DFT results

1. CuErS2 (space group Pnma, No. 62), H in an interstitial position: HSE06 (remark: 4f levels left out) transition level above valence band (+1/-1) 1.59 eV, transition level below conduction band (+1/-1) 1.07 eV
2. β-strontium orthosilicate (space group P21/c, No. 14), C on the O site, atomic position 4e: 0.35, 0.23, 0.82: r2SCAN with HSE06 band edges (remark: further charges may be stable) transition level above valence band (-1/-2) 4.64 eV, transition level below conduction band (-1/-2) 1.69 eV
3. magnesium germanium nitride (space group Cm, No. 8), antisite Ge on the N sublattice, Wyckoff position 2a (0.2, 0, 0.09): DD-RSH-CAM (remark: further charges may be stable) transition level above valence band (0/-1) 2.46 eV, transition level below conduction band (0/-1) 0.94 eV
4. silicon-I, pair made of a substitutional Au atom and a substitutional Bi atom: r2SCAN transition level above valence band (+1/0) 0.09 eV, transition level above valence band (0/-1) 0.52 eV